{"formula": "an antiparallel bilayer of PtSe2 in AbC AcB stacking", "case": "at +2% biaxial strain, sites lettered from the bottom, anions in capitals", "xc": "r²SCAN+rVV10", "remark": "not checked against measurements", "E_VBM − E_vac (top-side vacuum, k at 0.21 of Γ→K) [eV]": -5.368, "layer-resolved VBM weight (layer 1, numbered bottom to top) [%]": 52, "layer-resolved VBM weight (layer 2, numbered bottom to top) [%]": 48, "vacuum-aligned CBM (top-side vacuum, 0.50 of the way from Γ to M) [eV]": -4.652, "CBM weight on layer 1 from the bottom [%]": 46, "CBM weight on layer 2 from the bottom [%]": 54}
{"formula": "SiH₄ adsorbed at the bare (110) facet of RuO₂", "case": "coverage 0.85 per nm², intact", "xc": "vdW-DF2", "remark": "the same calculation in r2SCAN+rVV10 missed its lab check; at best metastable, as a reacted form is lower in r2SCAN+rVV10", "adsorption energy, negative when adsorption is favourable [eV]": -0.26}
{"formula": "In/Nb co-doped tetragonal ZrO₂ (P42/nmc) with 6.25% In and 6.25% Nb on the cation sites", "case": "stress-free, one quasi-random Zr28In2Nb2O64 cell", "xc": "r²SCAN+rVV10", "remark": "this method missed its lab check", "average low-frequency dielectric constant at constant strain": 60.2, "lowest principal static dielectric constant at constant strain": 18.0, "intermediate principal component of the static permittivity tensor (clamped)": 80.0, "largest principal static dielectric constant at fixed strain": 82.7}
{"formula": "In-Ga-Zn oxide (amorphous, 4:2:3 metal atomic ratio)", "case": "O atom (neighbours Zn at 1.97 Å (which has 4 O), Zn at 1.99 Å (4 O), In at 2.16 Å (6 O), In at 2.24 Å (6 O); H at 2.16 Å; 2.16 Å from the defect) at interstitial H (charge 0; as H on metal; nearest metals Zn at 1.8 Å, Ga at 2.6 Å, Zn at 2.8 Å, In at 2.8 Å and In at 3.1 Å)", "xc": "HSE06 on r²SCAN geometries", "remark": "a learned potential made the glass; the structure isn't a minimum in HSE06; this form is never the stable one in HSE06", "¹⁷O a_iso [MHz]": -68.0, "smallest-magnitude ¹⁷O A-tensor principal component [MHz]": -43.0, "¹⁷O hyperfine principal value (intermediate in magnitude) [MHz]": -43.0, "¹⁷O hyperfine tensor eigenvalue of greatest magnitude [MHz]": -118}
{"formula": "amorphous InGaZnO₄ with a low mass density of 5.53 g cm⁻³", "case": "O atom (bonded to 1 In, 1 Ga and 1 Zn at 1.81 to 2.08 Å), defect-free, quenched sample 6", "xc": "DFT-r2SCAN", "remark": "such values missed their lab check; a learned potential made the glass", "electric quadrupole coupling constant C_Q of the O-17 nucleus [MHz]": 3.97, "asymmetry parameter η of the electric field gradient tensor": 0.56}
{"formula": "otherwise H-covered Ge(001)-2×1", "case": "reaction Br* + H* → HBr(g) (recombinative desorption) at the two atoms of one dimer (Ge-Br and Ge-H), 2.56 nm² cell", "xc": "HSE06-D3(BJ)//r²SCAN+rVV10", "remark": "r2SCAN+rVV10 missed its lab check on barriers; the saddle may be that of another motion", "forward reaction barrier, Ea,fwd [eV]": 1.94, "backward barrier from the adsorbed products [eV]": 0.03, "energetic span δE, max(Ej − Ei) with state j after state i, desorption included [eV]": 2.31}
{"formula": "Nb(110) + 0.8 F nm⁻² (terrace)", "case": "etch step *NbF2 + *F → NbF3(g) (the Nb is an adatom, and takes F from the terrace), 1.23 nm² cell", "xc": "r²SCAN+rVV10", "remark": "the open-shell product is less sure", "ZPE correction to the reaction energy toward the non-interacting products [eV]": -0.07}
{"formula": "Ru(0001), with a quarter layer of O in hcp hollows (2×2)", "case": "Si atom (in ClHSi; bonded to H and Cl, and to O and Ru of the surface) of reacted SiH2Cl2 (split into ClHSi (on O and Ru), H (on Ru) and Cl (on Ru)), coverage 0.99 per nm²", "xc": "r²SCAN ΔSCF on r²SCAN+rVV10 geometries", "remark": "its lab check passed, but had no case like this; other products may be lower", "Fermi-referenced Si 2p3/2 XPS binding energy calibrated to a single measured peak [eV]": 100.43}